First-principles data

| Crystal | Space group | Functional | Remark | Maximum zone-center phonon frequency (no LO-TO splitting) [cm⁻¹] |
|---|---|---|---|---|
| O$_5$Sn$_2$Te | P$\bar{4}$2$_1$c | SevenNet-0 (machine-learned potential) | without LO-TO splitting | 716 |
| Cd$_3$MgS$_2$Se$_2$ | R3m | PBEsol+D3(BJ) | without LO-TO splitting | 328 |
| Co$_3$Fe$_7$ | P3m1 | MEAM (force field) | without LO-TO splitting | 292 |
| AuPd$_2$Ta | I4/mmm | LDA | without LO-TO splitting | 201 |
| Ge$_2$Ni$_2$PtTi | P4mm | PET-OMat-S (machine-learned potential) | without LO-TO splitting | 293 |
| BeHg3S2Se2 | R3m | PET-MAD-S 1.6+D3(BJ) (machine-learned potential) | without LO-TO splitting | 619 |
| CaO$_5$RhSr$_2$ | Immm | PET-MAD-S 1.6 (machine-learned potential) | without LO-TO splitting | 791 |
| Al3N2As | I-4m2 | LDA | without LO-TO splitting | 629 |